Computed values

Au₄Ge₄Bi₃Sb (#156) by DFT (PBEsol) (remark: doubtful: the cell and its end members may not have kept one structure) → energy of mixing from AuGeBi and AuGeSb in the P3m1 structure 3.510 meV/atom